DFT results

HSE06 ΔSCF on r2SCAN+rVV10 geometries gives a Zr atom (in C9H17N2Zr; bonded to 2 N and 5 C, and to Ge of the surface) of the adsorbed product of the step Ge-H* + ZrCp(NMe2)3 → Ge-Zr(C5H5)(NMe2)2* + HNMe2 on (2×1)-reconstructed Ge(100) surface with each dimer atom capped by one H (coverage 0.78 per nm²) (remark: its lab check passed, but had no case like this; its calibration, in a metal, may not carry over; the product may have lower forms; less sure for a transition metal in a compound) a Zr 3d5/2 BE (vs. E_vac of the adsorbate-free surface, one-point calibration to experiment) of 185.03 eV.

PBE0-D3(BJ) on r2SCAN+rVV10 geometries gives the reaction Ge-S + HCl → Ge-Cl + H-S of one molecule with one Ge-S bond in amorphous-phase GeS₂ (at one 2.35 Å bond picked for a low transition state, with the attacked Ge bonded to 2 S, and the leaving S to 2 Ge at an angle of 83° to the bond) (remark: barely checked against measurements; a learned potential made the glass; probably about 0.2 eV too low, to judge by coupled cluster on molecules; the attacked bond doesn't fully break) an E_TS (vs. free gas + empty glass) of -0.09 eV.

LAK on r2SCAN geometries gives an O atom (bonded to 3 Ga; 3.55 Å from the defect) at interstitial H (charge -1; as a hydroxyl; nearest metals Ga at 2.4 Å, Ga at 2.6 Å, Ga at 2.7 Å, Ga at 2.7 Å and Ga at 2.8 Å) in amorphous oxide of In and Ga in the atomic ratio 1:5 (remark: such values missed their lab check; a learned potential made the glass; metals trap two of the electrons, and in HSE06 such forms are almost never as stable as charge +1) a C_Q (e²qQ/h) of ¹⁷O of 3.97 MHz.

rev-vdW-DF2//r2SCAN+rVV10 gives the etch step F(g) → F (on its neighbour Si), with none of the surface's bonds parted (the first reaction of F• near the Si-Si dimer bond of (*Si)2(*SiI)SiI) on Si(100)-(2×1), with one I on each dimer atom (1.18 nm² cell) (remark: r2SCAN+rVV10 missed its lab check on barriers; a barrierless path may exist; a higher saddle may lie on the way; another bond may react more easily; includes the strain of a crowded layer; its electronic state is in doubt; semilocal DFT tends to lower or remove radicals' barriers; the etchant has already bound at the start; the path was followed in a higher electronic state; the saddle covers only a later part of the step; the saddle may be that of another motion) a relative energy of the transition state, with the separated reactants as zero of -2.94 eV.